Within RPBE on rescaled r2SCAN geometries, interstitial Cl in Ni3Si (space group Pm-3m) (another low site, Cl next to 6 Ni and 2 Si, host Ni displaced off the lattice sites, 1.24 Å from the nearest ideal Ni site) (remark: not checked against measurements; the small cell strains the interstitial, raising its energy) is found to have an energy relative to the most stable r2SCAN site (Cl with 6 Ni neighbors) excluding zero-point energy of -0.03 eV.
Within r2SCAN+rVV10 on rescaled r2SCAN geometries, a P interstitial (Pᵢ) in titanium disilicide (space group Cmcm) (other low-lying configuration, P substitutes for a kicked-out Si, 3 Si and 4 Ti nearest neighbours, Si sublattice distorted, 0.38 Å off nearest ideal Si site) (remark: not checked against measurements; the lowest interstitial has a host atom off its site, which may take a high barrier to reach) is found to have an energy relative to r2SCAN's most stable site (P next to 2 Si and 6 Ti, host Si displaced off the lattice sites), without zero-point energy of 0.07 eV.
A Cl interstitial (Clᵢ) in niobium carbide (space group Fm3̄m) (competing low-energy geometry, Cl_C plus the kicked-out C in an off-lattice position, Cl coordination: 6 Nb + 13 C, d(Cl–nearest ideal C site) = 0.10 Å) was studied in PBEsol on rescaled r2SCAN geometries (remark: not checked against measurements; the small cell strains the interstitial, raising its energy), where its relative energy E_rel with respect to the site most favoured by r2SCAN (Cl with 6 Nb and 6 C neighbours, host C pushed off its lattice site, no zero-point correction) equals 0.09 eV.
A C interstitial (Cᵢ) in ruthenium dioxide (space group P4₂/mnm) (secondary low-energy site, 3-fold O coordination of C, distorted Ru sublattice, 1.12 Å off the nearest ideal Ru site) was studied in DFT (r2SCAN) (remark: not checked against measurements; run without spin, though r2SCAN would give the crystal moments), where its energy relative to the most stable r2SCAN site (C with 4 O neighbors) excluding zero-point energy equals 0.08 eV.
A B interstitial (Bᵢ) in dititanium nitride (space group P4₂/mnm) (competing low-energy geometry, B_N plus the kicked-out N in an off-lattice position, B coordination: 6 Ti + 1 N, d(B–nearest ideal N site) = 0.18 Å) was studied in RPBE on rescaled r2SCAN geometries (remark: not checked against measurements), where its ZPE-uncorrected site energy measured from the r2SCAN-preferred boron site (coordination of 6 Ti and 2 N) equals 0.10 eV.
Within DFT (r2SCAN), a S interstitial (Sᵢ) in ditantalum nitride (space group P3̄1m) (alternative local-minimum site for S (6 Ta, 1 N neighbours, host N displaced off lattice), 2.07 Å from the nearest ideal Ta position) (remark: not checked against measurements; the lowest interstitial has a host atom off its site, which may take a high barrier to reach) is found to have a relative energy E_rel with respect to the site most favoured by r2SCAN (S with 6 Ta and 1 N neighbours, host N pushed off its lattice site, no zero-point correction) of 0.06 eV.
A S interstitial (Sᵢ) in tantalum nitride (space group P6̄2m) (competing low-energy geometry, S_N plus the kicked-out N in an off-lattice position, S coordination: 5 Ta + 3 N, d(S–nearest ideal N site) = 0.20 Å) was studied in r2SCAN+rVV10 on rescaled r2SCAN geometries (remark: not checked against measurements; the small cell strains the interstitial, raising its energy), where its relative energy E_rel with respect to the site most favoured by r2SCAN (S with 5 Ta and 6 N neighbours, host N pushed off its lattice site, no zero-point correction) equals 0.01 eV.
A Cl interstitial (Clᵢ) in diniobium nitride (space group P3̄1m) (alternative local-minimum site for Cl (6 Nb, 1 N neighbours, host N displaced off lattice), 2.07 Å from the nearest ideal Nb position) was studied in PBEsol on rescaled r2SCAN geometries (remark: not checked against measurements; the lowest interstitial has a host atom off its site, which may take a high barrier to reach), where its relative energy E_rel with respect to the site most favoured by r2SCAN (Cl with 6 Nb and 1 N neighbours, host N pushed off its lattice site, no zero-point correction) equals 0.04 eV.
An I interstitial (Iᵢ) in titanium monosilicide (space group Pnma) (competing low-energy geometry, I_Si plus the kicked-out Si in an off-lattice position, I coordination: 7 Ti + 4 Si, d(I–nearest ideal Si site) = 0.10 Å) was studied in RPBE on rescaled r2SCAN geometries (remark: not checked against measurements; the lowest interstitial has a host atom off its site, which may take a high barrier to reach; the small cell strains the interstitial, raising its energy), where its relative energy E_rel with respect to the site most favoured by r2SCAN (I with 7 Ti and 4 Si neighbours, host Si pushed off its lattice site, no zero-point correction) equals 0.10 eV.
A C interstitial (Cᵢ) in molybdenum mononitride (space group Pnma) (other low-energy geometry: C_N with the ejected host N off-lattice, C–Mo coordination number 6, C offset 0.07 Å from the nearest ideal N site) was studied in DFT (r2SCAN) (remark: not checked against measurements), where its site energy relative to the r2SCAN minimum, C surrounded by 6 Mo with displaced host N, ZPE-uncorrected equals 0.05 eV.
Within RPBE on rescaled r2SCAN geometries, interstitial P in IrSi (space group Pnma) (another low site, P takes a site of Si and pushes that atom out, P next to 6 Ir and 2 Si, host Si displaced off the lattice sites, 0.14 Å from the nearest ideal Si site) (remark: not checked against measurements; the lowest interstitial has a host atom off its site, which may take a high barrier to reach) is found to have a relative energy E_rel with respect to the site most favoured by r2SCAN (P with 6 Ir and 2 Si neighbours, host Si pushed off its lattice site, no zero-point correction) of 0.05 eV.
Interstitial Cl in IrO2 (space group P42/mnm) (another low site, Cl takes a site of O and pushes that atom out, Cl next to 3 Ir and 5 O, host O displaced off the lattice sites, 0.38 Å from the nearest ideal O site) was studied in r2SCAN+rVV10 on rescaled r2SCAN geometries (remark: not checked against measurements), where its relative energy E_rel with respect to the site most favoured by r2SCAN (Cl with 3 Ir and 2 O neighbours, host O pushed off its lattice site, no zero-point correction) equals 0.08 eV.